r2SCAN run on CaCu2O3 (space group Cmmm, orthorhombic) finished: bulk modulus = 121 GPa
r2SCAN run on Ag2TeO4 (silver tellurate) (space group Pbam, orthorhombic) finished: bulk modulus = 101 GPa
r2SCAN run on BaGd2CuO5 (space group Pnma) finished: bulk modulus = 127 GPa
r2SCAN run on Al2Te4O11 (space group P21/c, monoclinic) finished: bulk modulus = 64 GPa